Calculated properties

Within HISS, HfTiMo2N4 (010) (C2/m, monoclinic) (5.8 Å thin film) is found to have a workfunction of 2.9 eV.

Au3In2Bi2 (001) (C2/m, monoclinic) (11.5 Å thin film) was studied in r2SCAN meta-GGA, where its workfunction equals 3.9 eV.

Within DFT (PBEsol), MnFe3CoNi (110) (P4mm, tetragonal) (5.2 Å thin film) (remark: doubtful) is found to have a workfunction of 4.7 eV.

Within DFT (PBEsol), WRu2 (001) (I41/amd, tetragonal) (11.7 Å thin film) is found to have a workfunction of 5.0 eV.

Within HSE06 hybrid DFT, SrPtSb (11-20) (P-6m2, hexagonal) (9.0 Å thin film) is found to have a workfunction of 3.9 eV.

Within HISS, the (001) surface of La2Rh2Zn (C2/c) (7.7 Å film) is found to have a workfunction of 3.3 eV.

Ti2Ru (100) (I4/mmm, tetragonal) (4.6 Å thin film) was studied in DFT (PBEsol), where its workfunction equals 3.9 eV.

Within r2SCAN meta-GGA, V2Ti2O7 (010) (C2/m, monoclinic) (12.8 Å thin film) is found to have a workfunction of 4.7 eV.

Within vdW-DF-cx, ZrNi2Si2 (100) (I4/mmm, tetragonal) (5.6 Å thin film) is found to have a workfunction of 4.4 eV.

Within GAM, the (11-20) surface of MgSc2N (P63/mmc) (6.4 Å film) is found to have a workfunction of 3.1 eV.

Within AM05, Sc3RuPd2 (101) (P4/mmm, tetragonal) (9.2 Å thin film) is found to have a workfunction of 3.1 eV.

Within DFT (PBEsol), the (10-10) surface of TaMo2N3 (P-31m) (4.3 Å film) is found to have a workfunction of 4.0 eV.

Within DFT (PBEsol), LuPb2 (100) (I4/mmm, tetragonal) (9.6 Å thin film) is found to have a workfunction of 3.4 eV.

Within r2SCAN meta-GGA, Ru2Pt2NiAl5 (110) (P4/mmm, tetragonal) (4.3 Å thin film) is found to have a workfunction of 4.9 eV.

Within DFT (PBEsol), MgScGa (10-10) (P63/mmc, hexagonal) (16.4 Å thin film) is found to have a workfunction of 3.8 eV.

A (110) film of PtHg (about 8 Å thick, with Ag for the outermost Hg) was studied in HSE06 hybrid DFT, where its workfunction equals 5.0 eV.

Within optB88-vdW, the (001) surface of Al5S8 (F-43m) (14.7 Å film) is found to have a workfunction of 6.0 eV.

A (110) slab of AuAg8 (thickness ≈ 12 Å, indexed as {100} in the underlying cubic cell, In substituted for the outermost Ag) was studied in HSE06 hybrid DFT, where its workfunction equals 3.9 eV.

Within DFT (PBEsol), Y3RuAu2 (101) (P4/mmm, tetragonal) (9.9 Å thin film) is found to have a workfunction of 3.3 eV.

Within HSE12s, FePt2Au (11-20) (R-3m, rhombohedral) (8.3 Å thin film) is found to have a workfunction of 4.6 eV.

Within HSE06 hybrid DFT, Fe2ZnAl (100) (I-4m2, tetragonal) (3.6 Å thin film) is found to have a workfunction of 3.8 eV.

Within r2SCAN meta-GGA, Sc4IrCoNi2 (11-20) (R-3m, rhombohedral) (4.4 Å thin film) is found to have a workfunction of 3.4 eV.

Within HSE06 hybrid DFT, the (010) surface of Co2Ag3Al3 (Cm) (5.7 Å film) (remark: doubtful) is found to have a workfunction of 4.2 eV.

Within r2SCAN meta-GGA, a sheet of HfBiTe (R-3m) (4 layers) is found to have a workfunction of 4.8 eV.